{"compound": "Mg3Cd2Zn3O8", "space_group": "P3m1", "system": "neutral Zn vacancy (site 2 of 3), 48-atom cell", "method": "PBEsol+D3(BJ)", "remark": "doubtful: the moment doesn't fit the electron count, so bands are partly filled on this k-mesh", "computed width of the largest electronic gap close to EF [eV]": 0.572, "computed energy gap between occupied and unoccupied states [eV]": 0.000}
{"compound": "K4OBr2", "space_group": "I4/mmm", "system": "(100) surface, 5.1 Å film", "method": "PBEsol", "computed direct band gap [eV]": 1.281}
{"compound": "Ag5InSn", "space_group": "C2/c", "system": "Hg substituting for In, 1 in 4", "method": "revTPSS", "remark": "doubtful: it includes the strain energy of another functional's geometry", "ΔE_sub [eV]": 0.20}
{"compound": "V2Pt2S3Se5", "space_group": "P1", "method": "HSE06", "computed width of the largest electronic gap close to EF [eV]": 0.491, "computed energy gap between occupied and unoccupied states [eV]": 0.491, "largest local spin magnetic moment μ_spin [Bohr magnetons]": 1.330}
{"compound": "Zn6S3Se2Te", "space_group": "P3m1", "system": "neutral antisite Te on the Zn sublattice (Te_Zn) (site 4 of 6), 36-site supercell", "method": "r2SCAN", "computed width of the largest electronic gap close to EF [eV]": 0.925, "computed energy gap between occupied and unoccupied states [eV]": 0.925}
{"compound": "Y2Ga3Al3", "space_group": "R-3m", "method": "PBEsol", "formation energy from the elements [eV atom⁻¹]": -0.51}
{"compound": "U3ReO12", "space_group": "Im-3m", "method": "PBEsol", "remark": "doubtful: the cell and its end members may not have kept one structure", "energy relative to the composition-weighted average of UO3 and ReO3 in their Pm-3m forms [meV atom⁻¹]": 77.08}
{"compound": "BeCdSe2", "space_group": "I-42d", "system": "neutral Li interstitial, 32-atom cell, from the pure elements", "method": "HSE06", "remark": "doubtful: it includes the strain energy of another functional's geometry", "ΔEf [eV]": 1.11}